Calculated properties

formula, system, theory, remark, result
interstitial H near the interfaces of the Hf0.5Zr0.5O2/SiO2 stack on Si(001), "0.6 Å into the amorphous SiO2 from interface 2, the first interface of SiO2 with Hf0.5Zr0.5O2, bonded to 1 O at charge +1, bonded to 1 Hf at charge -1, Fermi level at the VBM of Si, against H2 molecules", r²SCAN, one site in one model; its depth differs with its charge; not checked against measurements, E^f (q = -1) 0.39 eV
amorphous Ga2O3, "O atom (neighbours Ga at 1.87 Å (which has 4 O), Ga at 1.91 Å (4 O), Ga at 1.92 Å (3 O); 3.22 Å from the defect) at an O vacancy (charge 0; the missing O was bonded to 3 Ga; nearest metals Ga at 1.4 Å, Ga at 1.7 Å, Ga at 2.5 Å, Ga at 3.3 Å and Ga at 3.4 Å)", LAK with a full core hole on r2SCAN geometries, such values missed their lab check; a learned potential made the glass, change in oxygen K-edge X-ray absorption onset energy from that of the same atom without the defect -0.57 eV; E_centroid(with defect) − E_centroid(without defect) for the same atom's O K-edge absorption 0.02 eV
"hydroxylated wurtzite ZnO(0001), with 5.6 bridging OH per nm²", "surface O atom (bonded to Zn, and to Si of the adsorbate; accepting an H bond from O; 0.6 Å above the adsorbate-free surface's top heavy atom) beside reacted SiHCl3 (split into Cl2HSi (on O) and Cl (on Zn)), coverage 0.92 per nm²", r2SCAN on r2SCAN+rVV10 geometries, the slab has an unscreened polarization field; other products may be lower, "ground-state Bader charge of O -1.50 e; Bader charge on core-ionised O, counting the hole's positive charge -0.87 e"
amorphous In-Zn oxide (In:Zn = 1:5), "O atom (bonded to 4 Zn; 3.96 Å from the defect) at interstitial H (charge +1; as a hydroxyl; nearest metals Zn at 2.2 Å, Zn at 2.3 Å, Zn at 2.4 Å, Zn at 2.5 Å and Zn at 2.6 Å)", r²SCAN, "not checked against measurements; a learned potential made the glass; without the cell's charged background, about 0.2 eV higher per unit of positive charge; with the core hole its sign may differ", initial-state chemical shift of the O 1s binding energy from its mean in the defect-free film 0.11 eV; initial-state O 1s core-level shift (CLS) from the same atom's binding energy in the pristine structure 0.25 eV
Si(111) surface with each outermost Si atom capped by one H atom, "O atom (in C3H7O; bonded to C, and to Si of the surface) of reacted acetone (turned into C3H7O (with H from the slab, on Si)), 0.87 nm⁻² coverage", r2SCAN ΔSCF on r2SCAN+rVV10 geometries, other products may be lower, BE(O 1s) relative to E_vac of the surface prior to adsorption (single-line experimental calibration) 536.10 eV
elementary step CH3CH(CH3)OH* → CH3CH(CH2)OH* + H* on EtCp-covered Rh(111) (1.9 EtCp nm⁻²), surface cell area 1.57 nm², harmonic transition-state theory on optB88-vdW//rev-vdW-DF2, "the same calculation in rev-vdW-DF2 missed its lab check on clean surfaces' barriers; may be too fast, as any rise to the separated fragments isn't counted", log₁₀ of the forward rate constant k_f (s⁻¹) at 200 °C 4.4; log₁₀ of the forward rate constant k_f (s⁻¹) at 300 °C 5.8; log₁₀ of the forward rate constant k_f (s⁻¹) at 400 °C 6.8
the reaction TiCpCl3* → TiCpCl2* + Cl* on Si-terminated C54-TiSi2(111) precovered with 8.8 Si per nm², 1.36 nm² cell, rev-vdW-DF2, -, "stretched Ti-Cl bond length in the TS geometry (bond breaking) 2.81 Å; abs(ν_imag) at the TS, rigid slab 66 cm^-1; Bader charge on the adsorbate in the transition state (net) -0.36 e; zero-point energy correction to the forward activation energy -0.01 eV"
"aqueous conversion of [Ce(C6H4O2)2(H2O)4]⁻ (square antiprismatic, doublet, ligand bound by 4 phenolic O) to [Ce(C6H4O2)2(H2O)2]⁻ (trigonal prismatic, doublet, ligand bound by 4 phenolic O)", "balanced by liquid water; ligand, in any protonation state: catecholate", ωB97M-V/SMD//B3LYP-D4 with 12 explicit outer waters and a learned potential's vibrations, not checked against measurements; unsure by about 10 kJ/mol, "standard Gibbs energy change (ΔG°, 25 °C) 26.0 kJ/mol"